First-principles data

formula, space group, functional, remark, ΔH_mix relative to MgYCu4 (F-43m) and MgYCo4 (F-43m) [meV atom⁻¹]
MgYCo2Cu2, No. 44, WC, doubtful: it includes the strain energy of another functional's geometry, 32.11